Simulation summary

DD-PBE0 on HSE06 geometries gives B on Ga's site next to Cd on Ga's site in wurtzite GaN (P63mc) (charge 0, spin 1/2, about C1 symmetry, nucleus: Ga with 4 N at 1.91 to 2.04 Å, 2.04 Å from the atom with the most spin) a nuclear quadrupole coupling constant (NQCC) of gallium-69 of 23.4 MHz and a spin-up minus spin-down electron count in the atom's Voronoi cell of -0.005 electrons.